DFT results

We ran DFT-PBEsol on BiLuBa<sub>2</sub>O<sub>6</sub> (space group P4/mmm) (ordered P4/mmm structure with 67% unlike-atom pairs) and found that its E − E(Fm-3m ordering) is 35.85 meV per atom.
When MgZrF6 (space group P4/mmm) (P4/mmm order with 67% unlike pairs) is calculated with r2SCAN+SOC (remark: doubtful: it includes the strain energy of another functional's geometry), the E − E(Fm-3m ordering) is 87.72 meV per atom.
We ran HISS+SOC on AgRh<sub>2</sub>Ge (space group P4/mmm) (ordered P4/mmm structure with 67% unlike-atom pairs) (remark: doubtful: it includes the strain energy of another functional's geometry) and found that its E − E(Fm-3m ordering) is 92.08 meV per atom.
When SnMgF<sub>6</sub> (space group P4/mmm) (ordered P4/mmm structure with 67% unlike-atom pairs) is calculated with RPA@r2SCAN, the E − E(Fm-3m ordering) is 85.01 meV per atom.
We ran TM on Ba2ScSnO6 (space group P4/mmm) (P4/mmm order with 33% unlike pairs) (remark: doubtful: it includes the strain energy of another functional's geometry) and found that its E − E(Fm-3m ordering) is 20.38 meV per atom.
When TlAuPd<sub>2</sub> (space group P4<sub>2</sub>/mmc) is calculated with WC (remark: doubtful: it includes the strain energy of another functional's geometry), the E − E(Fm-3m ordering) is 30.54 meV per atom.
When Ni6SiGe (space group P4/mmm) (P4/mmm order with 67% unlike pairs) is calculated with RPA@r2SCAN, the E − E(Fm-3m ordering) is -19.55 meV per atom.
When ZrPt2In (space group P42/mmc) is calculated with hybrid DFT (HSE06) (remark: doubtful: it includes the strain energy of another functional's geometry), the E − E(Fm-3m ordering) is 121.1 meV per atom.
We ran RPA@r2SCAN on SnTiBa<sub>2</sub>O<sub>6</sub> (space group P4/mmm) (ordered P4/mmm structure with 67% unlike-atom pairs) and found that its E − E(Fm-3m ordering) is 7.438 meV per atom.
We ran DFT (r2SCAN) on Al<sub>2</sub>CoRh (space group P4/mmm) (ordered P4/mmm structure with 33% unlike-atom pairs) (remark: doubtful: it includes the strain energy of another functional's geometry) and found that its E − E(Fm-3m ordering) is -28.14 meV per atom.
When VCo2Ga (space group P4/mmm) (P4/mmm order with 67% unlike pairs) is calculated with RPA@PBEsol (remark: doubtful: it includes the strain energy of another functional's geometry), the E − E(Fm-3m ordering) is 142.7 meV per atom.
When MoFeSr<sub>2</sub>O<sub>6</sub> (space group P4/mmm) (ordered P4/mmm structure with 33% unlike-atom pairs) is calculated with DFT-PBEsol (remark: doubtful), the E − E(Fm-3m ordering) is 15.51 meV per atom.
We ran DFT (LDA) on AgHfF<sub>6</sub> (space group P4/mmm) (ordered P4/mmm structure with 67% unlike-atom pairs) (remark: doubtful: it includes the strain energy of another functional's geometry) and found that its E − E(Fm-3m ordering) is -15.44 meV per atom.